With r²SCAN+U+rVV10, we obtain for Tl₂WCl₆ (space group I4/mmm, #139) an electric field gradient (EFG) Vzz at thallium nuclei of 3.13 ×10²¹ V/m², an electric field gradient asymmetry η at the thallium nucleus of 0.01, an electric field gradient (EFG) Vzz at tungsten nuclei of -25.9 ×10²¹ V/m² and an electric field gradient asymmetry η at the tungsten nucleus of 0.00. With DFT-r2SCAN, we obtain for 2H-silver gallium oxide (space group P6₃/mmc, #194) an electric field gradient (EFG) Vzz at silver nuclei of -17.7 ×10²¹ V/m², an electric field gradient asymmetry η at the silver nucleus of 0.00, an electric field gradient (EFG) Vzz at gallium nuclei of 3.13 ×10²¹ V/m², an electric field gradient asymmetry η at the gallium nucleus of 0.00, a Ga quadrupolar coupling constant CQ (absolute value) of 12.9 MHz and a position of the highest-frequency peak in the gallium NQR spectrum of 6.46 MHz. Calculations on Ag₂HgOCl₂ (space group Cmc2₁, #36) with DFT-r2SCAN yield an electric field gradient (EFG) Vzz at chlorine nuclei of 6.35 ×10²¹ V/m², an electric field gradient asymmetry η at the chlorine nucleus of 0.96, a Cl quadrupolar coupling constant CQ (absolute value) of 12.5 MHz and a position of the highest-frequency peak in the chlorine NQR spectrum of 7.17 MHz. With DFT-r2SCAN, we obtain for Ba6CuAg2 (space group P21/c) an electric field gradient (EFG) Vzz at copper nuclei of 2.06 ×10²¹ V/m², an electric field gradient asymmetry η at the copper nucleus of 0.34, a Cu quadrupolar coupling constant CQ (absolute value) of 10.9 MHz, a position of the highest-frequency peak in the copper NQR spectrum of 5.58 MHz, an electric field gradient (EFG) Vzz at silver nuclei of 4.17 ×10²¹ V/m² and an electric field gradient asymmetry η at the silver nucleus of 0.52. Calculations on Rb2NaPbCl5 (space group Cmc21) with r²SCAN+rVV10 yield an electric field gradient (EFG) Vzz at sodium nuclei of 0.87 ×10²¹ V/m², an electric field gradient asymmetry η at the sodium nucleus of 0.53, a Na quadrupolar coupling constant CQ (absolute value) of 2.20 MHz, a position of the highest-frequency peak in the sodium NQR spectrum of 1.15 MHz, an electric field gradient (EFG) Vzz at lead nuclei of 8.78 ×10²¹ V/m² and an electric field gradient asymmetry η at the lead nucleus of 0.69. Calculations on CaNi₅As₃ (space group Cmcm, #63) with DFT-r2SCAN yield an electric field gradient (EFG) Vzz at calcium nuclei of -0.20 ×10²¹ V/m², an electric field gradient asymmetry η at the calcium nucleus of 0.00, a Ca quadrupolar coupling constant CQ (absolute value) of 0.194 MHz and a position of the highest-frequency peak in the calcium NQR spectrum of 0.042 MHz. Calculations on Sc3Sn2 (space group P4/mbm) with DFT-r2SCAN yield an electric field gradient (EFG) Vzz at tin nuclei of 13.3 ×10²¹ V/m² and an electric field gradient asymmetry η at the tin nucleus of 0.28. With r²SCAN+U, we obtain for Li₂AgNiCl₆ (space group P1, #1) an electric field gradient (EFG) Vzz at silver nuclei of -8.53 ×10²¹ V/m², an electric field gradient asymmetry η at the silver nucleus of 0.04, an electric field gradient (EFG) Vzz at nickel nuclei of -4.73 ×10²¹ V/m², an electric field gradient asymmetry η at the nickel nucleus of 0.21, a Ni quadrupolar coupling constant CQ (absolute value) of 18.5 MHz and a position of the highest-frequency peak in the nickel NQR spectrum of 9.34 MHz.